Crystal, Symmetry, System, Method, Remark, Result
Au2Pb, Fd-3m, -1.5% biaxial strain in the (001) plane, r2SCAN meta-GGA, without LO-TO splitting, highest-frequency Γ mode without LO–TO splitting 179 cm^-1
monoclinic C4H4As8, P21/c, at 16 GPa, r2SCAN meta-GGA, -, longest H bond length in the first coordination shell 1.082 Å; volume change -33.20 %